Computed values

[HSE06] GaN with SiO2 films on its polar faces, N atom (bonded to 4 Ga at 1.91 to 2.08 Å; 2.3 Å from the defect's centre; 3.3 Å into the GaN from the interface at the N face (000-1) of GaN) at interstitial H (charge -1; 2.0 Å into the GaN from the interface at the N face (000-1) of GaN) in a stack (remark: one small model of the interface): intrinsic-atomic-orbital (IAO) charge of N (ground state) = -0.85 e
[HSE06] GaN with Si3N4 films on its polar faces, N atom (bonded to 2 Si at 1.75 to 1.78 Å and 1 Ga at 1.98 Å; 2.7 Å from the defect's centre; 1.3 Å into the amorphous Si3N4 from the interface at the Ga face (0001) of GaN) at an N vacancy (charge -1; 1.5 Å into the amorphous Si3N4 from the interface at the Ga face (0001) of GaN) in a stack (remark: one small model of the interface; a bond of the stack has broken): intrinsic-atomic-orbital (IAO) charge of N (ground state) = -1.02 e